Computed values

| Formula | Space group | Case | Theory | Computed band gap [eV] | lab value |
|---|---|---|---|---|---|
| HfZrSi2O8 | P1 | - | r2SCAN0 | 7.4 | - |
| Br6PbRb2Sn | P4/mmm, no. 123 | with the lattice vectors of Rb2PbSnI6 | HSE06@PBE | 2.3 | - |
| CdMg2Se8Zn5 | R3m, no. 160 | under biaxial strain of -3% in the (0001) plane, other dimensions fixed | DFT (PBEsol) | 1.1 | - |
| w-boron nitride | P6_3mc, no. 186 | under biaxial strain of -3% in the (10-10) plane, other dimensions fixed | HSE06@PBE | 6.4 | unstrained BN (hexagonal, P63/mmc): band gap 6.4 eV (approximate) |